First-principles data

With DFT (r2SCAN), we obtain for a pair made of a Si substitutional on Hf and a N substitutional on O (SiHf–NO) in HfO2 (hafnium oxide) (Pca21, No. 29) (charge -1, at a 4-fold site of O, C1 symmetry, atom: the defect's Si, with 3 O and 1 N as neighbours) (remark: the structure may be metastable in r2SCAN) an on-site force constant (stiffest axis, with all other atoms held) of 37.3 eV/Å², an on-site force constant (middle axis, with all other atoms held) of 32.0 eV/Å² and an on-site force constant (softest axis, with all other atoms held) of 26.3 eV/Å².

With DFT (r2SCAN), we obtain for a pair made of a N-site vacancy and a Be substitutional on Ga (VN–BeGa) in wurtzite gallium nitride (P63mc, No. 186) (charge 0, C3v symmetry, atom: the defect's Be, with 3 N as neighbours) an on-site force constant (stiffest axis, with all other atoms held) of 14.7 eV/Å², an on-site force constant (middle axis, with all other atoms held) of 14.4 eV/Å² and an on-site force constant (softest axis, with all other atoms held) of 7.48 eV/Å².

Calculations on a pair made of O in an interstitial position and a Be substitutional on Si (O(i)–Be(Si)) in 4H-silicon carbide (4H polytype, charge -1, Cs symmetry, atom: the defect's O, with 1 C, 1 Si and 1 Be as neighbours) with DFT (r2SCAN) yield an on-site force constant (stiffest axis, with all other atoms held) of 49.4 eV/Å², an on-site force constant (middle axis, with all other atoms held) of 22.4 eV/Å² and an on-site force constant (softest axis, with all other atoms held) of 6.04 eV/Å².

With DFT (r2SCAN), we obtain for a pair made of substitutional Si and substitutional N (SiC–NC) in C (carbon) (Fd-3m, No. 227) (charge 0, Cs symmetry, atom: the defect's N, with 2 C and 1 Si as neighbours) an on-site force constant (stiffest axis, with all other atoms held) of 59.9 eV/Å², an on-site force constant (middle axis, with all other atoms held) of 46.4 eV/Å² and an on-site force constant (softest axis, with all other atoms held) of 24.3 eV/Å².

Calculations on P on Si's site next to a vacancy of O in HfSiO4 (I41/amd) (charge -3, C1 symmetry, atom: the defect's P, with 1 O and 1 Hf as neighbours) with DFT (r2SCAN) yield an on-site force constant (stiffest axis, with all other atoms held) of 32.1 eV/Å², an on-site force constant (middle axis, with all other atoms held) of 14.3 eV/Å² and an on-site force constant (softest axis, with all other atoms held) of 5.67 eV/Å².